With BLYP, we obtain for the (11-20) surface of GeBiTe2 (R-3m) (8.3 Å film) (remark: doubtful: it includes the strain energy of another functional's geometry) a surface energy of 0.05 J/m2. Calculations on a neutral interstitial H atom (Hᵢ) in LiBeAs (P4/nmm, tetragonal) (48-atom cell) with GGA-PBE (remark: doubtful) yield a net spin moment of the cell of 0.327 μB and a largest spin moment on one atom of 0.027 μB. With GGA-PBE, we obtain for Ni3Si (P4/mmm) (under +2% of biaxial strain in the (001) plane) a density of states within about 0.4 eV of the Fermi level of 0.530 states/eV per atom. With rev-vdW-DF2, we obtain for a neutral Zr-on-Mo antisite in ZrMoS4 (P-6m2) (24-atom cell) a mean outward shift of the defect site's first shell of neighbours of 0.089 Å and a largest shift of a host atom of 0.095 Å. Calculations on ordered Ta₀.₅Nb₀.₅N (C2, monoclinic) with PET-OMat-S (machine-learned potential) yield a bulk modulus of 332 GPa. With GGA-PBEsol, we obtain for the AgAl₅ (100) surface (C2/m, monoclinic) (14.1 Å film) a work function of 4.07 eV. Calculations on a neutral Ti interstitial in TiMoC (P3m1) (27-atom cell) with GGA-PBEsol yield a density of states within about 0.4 eV of the Fermi level of 0.519 states/eV per atom. With GGA-PBEsol, we obtain for AlI3O9 (P63) a formation energy of -0.96 eV/atom. Calculations on Mg₆SiSnGe (Imm2, orthorhombic) with MACE-MPA-0+D3(BJ) (machine-learned potential) yield a bulk modulus of 57 GPa. With PBEsol+D3, we obtain for the (11-20) surface of InGaP2 (P3m1) (8.0 Å film) (remark: doubtful: it includes the strain energy of another functional's geometry) a surface energy of 0.82 J/m2. With GGA-PBEsol, we obtain for Mg₂ZnCd₃O₆ (Cm, monoclinic) a volume of 13.9 Å³/atom. Calculations on a sheet of Au₂SO₄ (Fddd, orthorhombic) (4 layers) with r2SCAN+D3(BJ) yield an electron affinity of 4.29 eV. With PBE+D3(BJ), we obtain for Zn substituting for In (ZnIn) in AuInGe₂N₄ (I4̄, tetragonal) (1 in 4) (remark: doubtful) a density of states within about 0.4 eV of the Fermi level of 0.148 states/eV per atom. Calculations on ordered Sc₀.₅In₀.₅N (C2/m, monoclinic) with PET-OMat-S+D3(BJ) (machine-learned potential) yield a volume of 12.0 Å³/atom. Calculations on the ZrGeO₄ (010) surface (Cmmm, orthorhombic) (16.9 Å film) with HSE06@PBE yield an ionization energy of 8.52 eV. Calculations on the BTaO₄ (100) surface (I4₁/amd, tetragonal) (9.3 Å film) with GGA-PBE yield an ionization energy of 7.42 eV. With RPBE, we obtain for the O3-NaScO₂ (112̄0) surface (6.3 Å film) an electron affinity of 0.80 eV. Calculations on Li2Sb2Se3S (Pm) with r²SCAN (remark: doubtful: the cell and its end members may not have kept one structure) yield an energy of mixing from LiSbS2 and LiSbSe2 in the P21/m structure of 9.807 meV/atom. Calculations on S substituting for Te (STe) in ordered GaTe₀.₅Se₀.₅ (P6̄m2, hexagonal) (1 in 8) with PBE+D3(BJ) yield a substitution energy of -0.86 eV. With DFT-LDA, we obtain for a sheet of ordered GaSe₀.₅S₀.₅ (P3m1, trigonal) (2 layers) an electron affinity of 3.93 eV. With GGA-PBE, we obtain for the ordered Hf₀.₅Ti₀.₅N (001) surface (Pmmn, orthorhombic) (15.8 Å film) a mean distance to the nearest neighbour of 2.177 Å, a distance between the film's outermost nuclei of 14.48 Å and a shortest distance between two atoms of 2.153 Å. Calculations on Sn substituting for Ga (SnGa) (site 1 of 3) in ordered Ga₁.₅Al₀.₅O₃ (R3, rhombohedral) (1 in 12) with r²SCAN yield a substitution energy of 3.49 eV. With r²SCAN, we obtain for a neutral O interstitial (Oᵢ) in LiNbO₂ (P6₃/mmc, hexagonal) (32-atom cell, from the pure elements) a formation energy of 1.40 eV. Calculations on the ScCu₃In₂O₆ (010) surface (C2/m, monoclinic) (14.8 Å film) with PBE+U yield an ionization energy of 4.40 eV.